Computed values

| compound | functional | remark | thermochemical reaction threshold ΔE(0 K) [eV] |
|---|---|---|---|
| the gas-phase ion-pair formation e⁻ + W(CO)4(N2) → W(CO)3(N2)⁻ + CO⁺ + e⁻ | ωB97M-V//ωB97X-D3(BJ) | not checked against measurements | 14.32 |
| dipolar dissociation (DD) channel e⁻ + TiO(OH) → [OH]⁻ + [TiO]⁺ + e⁻ (gas phase) | CCSD(T)//ωB97X-D3(BJ) | not checked against measurements; some of this molecule's thresholds have a large triples correction | 9.77 |
| the gas-phase dissociative ionization e⁻ + MgClBr → MgCl + Br⁺ + 2 e⁻ | CCSD(T)//ωB97X-D3(BJ) | not checked against measurements | 15.79 |
| dissociative ionization of gas-phase GaF3(C2H4) by electron impact to give GaF2(C2H4)⁺ + F + 2e⁻ | B2GP-PLYP-D3(BJ)//ωB97X-D3(BJ) | not checked against measurements | 12.90 |